Calculated properties

Compound; Space group; System; Theory; Remark; Result
CNTi2; R-3m; +2% biaxial strain in the (0001) plane; WC; -; "density of states within about 0.2 eV of the Fermi level 0.338 states/eV per atom; mean Fermi velocity 5.767 10⁵ m/s"
Si4TiV; Amm2; -; DFT-PBE; -; density of states within about 0.2 eV of the Fermi level 0.532 states/eV per atom
Fe2CoPtNi4; Pmm2; +3% uniaxial strain along [010]; DFT-PBEsol; -; "density of states within about 0.2 eV of the Fermi level 0.685 states/eV per atom; spin polarisation near the Fermi level -51.95 %; largest spin moment on one atom 2.891 μB; energy relative to the unstrained cell 6.660 meV/atom; uniaxial stress, positive in tension 6.468 GPa"
CGeSi2; Cm; -; DFT-PBEsol; doubtful: the k-mesh, or the interpolation on it, may be too coarse; density of states within about 0.2 eV of the Fermi level 0.142 states/eV per atom